Simulation summary

Formula, Symmetry, Method, Ir–Sb nearest-neighbor distance [Å], Pt–Sb nearest-neighbor distance [Å], Ba–Sb nearest-neighbor distance [Å]
PtIr3Ba2Sb4, #115, r2SCAN, 2.67, 2.71, 3.52